Simulation summary

| Compound | Case | Method | Remark | Transition level below conduction band (0/-1) [eV] | Transition level above valence band (0/-1) [eV] |
|---|---|---|---|---|---|
| N_O in low-density a-InGaZnO4 (5.24 g/cm³) | at an O position whose bonds measured 2.02 and 2.04 Å to Zn and 2.22 and 2.23 Å to In before the defect was created | r²SCAN | a learned potential made the glass; not checked against measurements, and a related check on crystals missed; a single hole may be bound too weakly; one site in one model | 0.86 | 0.69 |